DFT results

Task: estimate the DFT (r2SCAN) result for a complex of a substitutional Mg impurity at the In site and a substitutional N impurity at the P site (Mg_In–N_P) in ZB InP (q = -1).
Answer: mean Bader charge on 3 In atoms at 2.8 Å from the defect centre 0.96 e, mean Bader charge on 3 P atoms at 3.2 Å from the defect centre -1.02 e, mean Bader charge on 6 P atoms at 4.2 Å from the defect centre -0.84 e, mean Bader charge on 5 In atoms at 4.4 Å from the defect centre 0.81 e and mean Bader charge on 2 P atoms at 5.0 Å from the defect centre -0.83 e

Q: What does optB88-vdW//rev-vdW-DF2 give for CH3O adsorbed on Mo(110) with a precoverage of 1.8 CH2CHCHCH2 nm⁻² (A = 1.12 nm²) (remark: the same calculation in rev-vdW-DF2 missed its lab check on clean surfaces; the layer has a lower arrangement that the search missed)?
A: The formation energy taking CH4(g), H2O(g) and H2(g) as reference states is -0.53 eV and the ΔE_ads relative to the clean surface (positive = weaker adsorption) is 0.10 eV.

Q: What does harmonic transition-state theory on r²SCAN+rVV10//rev-vdW-DF2 give for the reaction Mo((CH3)3CN)2(N(CH3)2)2* → Mo((CH3)3CN)(N(CH3)2)2* + (CH3)3CN* on Si-terminated tetragonal MoSi2(112) precovered with 4.8 CH3 per nm² (A = 1.65 nm²) (remark: the same calculation in rev-vdW-DF2 missed its lab check on clean surfaces' barriers; the surface itself rearranges; the layer rearranges into a higher form than its reference, and a lower one may exist; getting through the layer probably has a higher barrier; no saddle, and the path may rise further; may be too fast, as any rise to the separated fragments isn't counted)?
A: The log₁₀ of the forward rate constant kf (s⁻¹) at 200 °C is -33.6, the log₁₀ of the forward rate constant kf (s⁻¹) at 300 °C is -26.7, the log₁₀ of the forward rate constant kf (s⁻¹) at 400 °C is -21.9 and the log10 of the reactive sticking probability at 300 °C, assuming no blocking by the layer is -40.2.

Task: estimate the ωB97M-V//ωB97X-D3(BJ) result for the gas-phase oxidative addition Mo(C6H6)(CO)2 + CH3CH2I → Mo(C2H5)(C6H6)I(CO)2 (remark: this method missed its lab check on activation energies; backside and radical paths weren't searched).
Answer: enthalpy barrier at 298 K with respect to the free reactants on the singlet potential energy surface 27.6 kJ mol⁻¹

Task: estimate the DD-PBE0 on HSE06 geometries result for a complex of a substitutional Si impurity at the Hf site and a substitutional Y impurity at the Hf site (Si_Hf–Y_Hf) in m-HfO2 (charge 0, spin 1/2, about C1 symmetry, nucleus: Hf with 7 O at 2.02 to 2.32 Å, 2.12 Å from the atom with the most spin) (remark: a lower, rearranged state exists; the isotropic part lacks core polarization).
Answer: ¹⁷⁷Hf isotropic hyperfine parameter a_iso -9.62 MHz and ¹⁷⁷Hf anisotropic hyperfine parameter b (A∥ = a + 2b) 0.69 MHz

Q: What does RPBE//rev-vdW-DF2 give for the reaction Al(CH3)3* → Al(CH3)2* + CH3* on Al-terminated γ-TiAl(110) precovered with 8.8 CH3 per nm² (A = 1.37 nm²) (remark: the layer has a lower arrangement that the search missed; the saddle has no imaginary mode on a rigid slab; the surface itself rearranges; the layer rearranges into a higher form than its reference, and a lower one may exist; the search may have missed a lower arrangement of the layer; may include a further rebuilding of the surface; the layer is metastable; it binds differently on the clean surface)?
A: The change in transition-state energy from the clean surface, with both energies relative to the gas is 4.16 eV.

Task: estimate the ωB97M-V//ωB97X-D3(BJ) result for the gas-phase dissociation MnCp(CO)(PH3)⁻ → Mn(CO)(PH3)⁻ + Cp (remark: not checked against measurements; spin-contaminated).
Answer: dissociation energy at 0 K 3.69 eV

Q: What does harmonic transition-state theory on RPBE//rev-vdW-DF2 give for the reaction Ni(iPr-amd)2* → Ni(iPr-amd)* + iPr-amd* on Ni/Si-terminated NiSi(111) precovered with 3.9 CH3 per nm² (1.54 nm² cell, iPr-amd: N,N'-diisopropylacetamidinate) (remark: an adsorbed state may be short-lived; the surface itself rearranges; the layer rearranges into a higher form than its reference, and a lower one may exist; a lower path may have been missed; may be too fast, as any rise to the separated fragments isn't counted; the reactant is unbound in this method, so this means little)?
A: The log₁₀ of the forward rate constant kf (s⁻¹) at 200 °C is -18.9, the log₁₀ of the forward rate constant kf (s⁻¹) at 300 °C is -14.2 and the log₁₀ of the forward rate constant kf (s⁻¹) at 400 °C is -11.0.

Q: What does r²SCAN on HSE06 geometries give for a complex of a substitutional Mg impurity at the Si site and a substitutional P impurity at the C site (Mg_Si–P_C) in 4H-SiC (4H polytype, charge +1, spin 1, on the quasi-cubic site of C and the quasi-cubic site of Si, about Cs symmetry, nucleus: Si with 4 C at 1.85 to 1.88 Å, 1.85 Å from the atom with the most spin, mean of 2 alike, the lower in isotropic coupling's size of 2 such) (remark: the isotropic part lacks core polarization)?
A: The Fermi-contact hyperfine coupling a for silicon-29 is 13.7 MHz and the ²⁹Si dipolar hyperfine coupling T (A∥ = a_iso + 2T) is -0.20 MHz.

Q: What does LAK on r²SCAN geometries give for a Ga atom (bonded to 4 O; 3.76 Å from the defect) at interstitial H (charge -1; as H on metal; nearest metals Zn at 1.7 Å, In at 1.8 Å, In at 2.6 Å, In at 3.3 Å and Ga at 3.7 Å) in amorphous In-Ga-Zn-O (In:Ga:Zn = 3:2:1) (remark: such values missed their lab check; a learned potential made the glass; usually not the lowest form at this charge)?
A: The C_Q(⁷¹Ga) is 13.2 MHz.

Task: estimate the LAK on r²SCAN geometries result for an O atom (bonded to 2 In and 1 Ga; 3.28 Å from the defect) at interstitial H (charge -1; as a hydroxyl; nearest metals Zn at 2.3 Å, Ga at 2.5 Å, In at 2.7 Å, In at 3.0 Å and Ga at 3.1 Å) in amorphous In-Ga-Zn-O (In:Ga:Zn = 2:3:1) (remark: such values missed their lab check; a learned potential made the glass; it may ionize in a larger cell; metals trap two of the electrons, and in HSE06 such forms are almost never as stable as charge +1; includes a lasting rearrangement of the glass).
Answer: C_Q (e²qQ/h) of ¹⁷O 4.80 MHz

Q: What does LAK on r²SCAN geometries give for an O atom (bonded to 3 In and 1 Ga; 2.92 Å from the defect) at interstitial H (charge -1; as H on metal; nearest metals Ga at 1.8 Å, In at 2.1 Å, In at 2.3 Å, In at 3.0 Å and Ga at 3.3 Å) in amorphous In-Ga oxide (In:Ga = 1:1) (remark: such values missed their lab check; a learned potential made the glass; usually not the lowest form at this charge)?
A: The C_Q (e²qQ/h) of ¹⁷O is 1.92 MHz.